DFT results

Within r²SCAN, D022 vanadium trialuminide is found to have a root-mean-square Fermi velocity of 1.97 10⁵ m/s, a plasma frequency along a of 1.10 eV, a plasma frequency along b of 1.10 eV and a plasma frequency along c of 1.31 eV.

Within r²SCAN, Al4Cu3Co in Im-3m is found to have a root-mean-square Fermi velocity of 7.81 10⁵ m/s, a plasma frequency along a of 5.81 eV, a plasma frequency along b of 5.81 eV and a plasma frequency along c of 5.81 eV.

RhNb in P4/mmm was studied in r²SCAN, where its root-mean-square Fermi velocity equals 6.72 10⁵ m/s, its plasma frequency along a equals 7.62 eV, its plasma frequency along b equals 7.62 eV and its plasma frequency along c equals 7.81 eV.

Within r²SCAN, LaIrCu in Imma is found to have a root-mean-square Fermi velocity of 4.15 10⁵ m/s, a plasma frequency along a of 3.46 eV, a plasma frequency along b of 3.05 eV and a plasma frequency along c of 3.23 eV.

Within r²SCAN, Al3Ta2Hf2 in P6/mmm is found to have a root-mean-square Fermi velocity of 3.87 10⁵ m/s, a plasma frequency along a of 3.54 eV, a plasma frequency along b of 3.54 eV and a plasma frequency along c of 2.70 eV.

Al2Ga2Co3 in R-3m was studied in r²SCAN, where its root-mean-square Fermi velocity equals 3.21 10⁵ m/s, its plasma frequency along a equals 3.42 eV, its plasma frequency along b equals 3.42 eV and its plasma frequency along c equals 2.30 eV.

Within r²SCAN, Al8Fe3 in C2/c is found to have a root-mean-square Fermi velocity of 2.12 10⁵ m/s, a plasma frequency along a of 1.22 eV, a plasma frequency along b of 1.47 eV and a plasma frequency along c of 1.66 eV.

Al8FeY2 in P4/mmm was studied in r²SCAN, where its root-mean-square Fermi velocity equals 5.25 10⁵ m/s, its plasma frequency along a equals 3.38 eV, its plasma frequency along b equals 3.38 eV and its plasma frequency along c equals 3.15 eV.

Within r²SCAN, GaCo2Zr2 in P4/mbm is found to have a root-mean-square Fermi velocity of 2.56 10⁵ m/s, a plasma frequency along a of 2.42 eV, a plasma frequency along b of 2.42 eV and a plasma frequency along c of 3.37 eV.

AlNi2Ca in Pmma was studied in r²SCAN, where its root-mean-square Fermi velocity equals 4.33 10⁵ m/s, its plasma frequency along a equals 4.83 eV, its plasma frequency along b equals 4.01 eV and its plasma frequency along c equals 4.21 eV.

Within r²SCAN, SnIrEr in P-62m is found to have a root-mean-square Fermi velocity of 3.80 10⁵ m/s, a plasma frequency along a of 2.95 eV, a plasma frequency along b of 2.95 eV and a plasma frequency along c of 4.43 eV.

BaRhAl4 in Pmma was studied in r²SCAN, where its root-mean-square Fermi velocity equals 5.54 10⁵ m/s, its plasma frequency along a equals 3.20 eV, its plasma frequency along b equals 4.05 eV and its plasma frequency along c equals 2.93 eV.

Within r²SCAN, IrU in Cmcm is found to have a root-mean-square Fermi velocity of 2.35 10⁵ m/s, a plasma frequency along a of 3.24 eV, a plasma frequency along b of 2.35 eV and a plasma frequency along c of 3.71 eV.

ZnCo2Si in Fm-3m was studied in r²SCAN, where its root-mean-square Fermi velocity equals 5.61 10⁵ m/s, its plasma frequency along a equals 4.77 eV, its plasma frequency along b equals 4.77 eV and its plasma frequency along c equals 4.77 eV.

ordered NiGe0.25Si0.75 in P2_1/m was studied in r²SCAN, where its root-mean-square Fermi velocity equals 7.06 10⁵ m/s, its plasma frequency along a equals 5.59 eV, its plasma frequency along b equals 5.38 eV and its plasma frequency along c equals 4.65 eV.

Within r²SCAN, Rh2MnSb in I4/mmm is found to have a root-mean-square Fermi velocity of 7.39 10⁵ m/s, a plasma frequency along a of 4.09 eV, a plasma frequency along b of 4.09 eV and a plasma frequency along c of 7.47 eV.

Within r²SCAN, Al4Co in Cmmm is found to have a root-mean-square Fermi velocity of 7.83 10⁵ m/s, a plasma frequency along a of 5.84 eV, a plasma frequency along b of 3.62 eV and a plasma frequency along c of 4.31 eV.

Within r²SCAN, ZrCo2Si2 in I4/mmm is found to have a root-mean-square Fermi velocity of 4.96 10⁵ m/s, a plasma frequency along a of 3.76 eV, a plasma frequency along b of 3.76 eV and a plasma frequency along c of 5.58 eV.

Within r²SCAN, Al8Mn4U in I4/mmm is found to have a root-mean-square Fermi velocity of 4.23 10⁵ m/s.

CuHfGe in Pnma was studied in r²SCAN, where its root-mean-square Fermi velocity equals 4.05 10⁵ m/s, its plasma frequency along a equals 3.87 eV, its plasma frequency along b equals 2.99 eV and its plasma frequency along c equals 2.91 eV.

Within r²SCAN, W2Si in Fddd is found to have a root-mean-square Fermi velocity of 3.95 10⁵ m/s, a plasma frequency along a of 3.19 eV, a plasma frequency along b of 3.95 eV and a plasma frequency along c of 2.72 eV.

LaIr2Si2 in I4/mmm was studied in r²SCAN, where its root-mean-square Fermi velocity equals 6.17 10⁵ m/s, its plasma frequency along a equals 3.32 eV, its plasma frequency along b equals 3.32 eV and its plasma frequency along c equals 5.30 eV.

Rh2YSi2 in I4/mmm was studied in r²SCAN, where its root-mean-square Fermi velocity equals 5.14 10⁵ m/s, its plasma frequency along a equals 3.76 eV, its plasma frequency along b equals 3.76 eV and its plasma frequency along c equals 5.31 eV.

Within r²SCAN, L12 Ir3U is found to have a root-mean-square Fermi velocity of 3.67 10⁵ m/s, a plasma frequency along a of 4.48 eV, a plasma frequency along b of 4.48 eV and a plasma frequency along c of 4.48 eV.

Al4NiSr in Cmcm was studied in r²SCAN, where its root-mean-square Fermi velocity equals 7.16 10⁵ m/s, its plasma frequency along a equals 6.08 eV, its plasma frequency along b equals 3.42 eV and its plasma frequency along c equals 4.55 eV.

Within r²SCAN, Ta4Nb2W3 in P-3m1 is found to have a root-mean-square Fermi velocity of 5.71 10⁵ m/s, a plasma frequency along a of 7.07 eV, a plasma frequency along b of 7.07 eV and a plasma frequency along c of 6.21 eV.

full-Heusler GaVCo2 was studied in r²SCAN, where its root-mean-square Fermi velocity equals 3.59 10⁵ m/s, its plasma frequency along a equals 2.81 eV, its plasma frequency along b equals 2.81 eV and its plasma frequency along c equals 2.81 eV.

Heusler GaMnCo2 in Fm-3m was studied in r²SCAN, where its root-mean-square Fermi velocity equals 2.79 10⁵ m/s, its plasma frequency along a equals 3.18 eV, its plasma frequency along b equals 3.18 eV and its plasma frequency along c equals 3.18 eV.